Al4Cu3Fe [P4/mmm, No. 123]
functional: r²SCAN + SOC
orbital moments (spins along c, Fe): 0.025 μB
orbital moments (spins along a, Fe): 0.027 μB

VK3F6 [C2/m, No. 12]
functional: r²SCAN + SOC
orbital moments (spins along b, V): -0.036 μB
orbital moments (spins along [403], V): -0.038 μB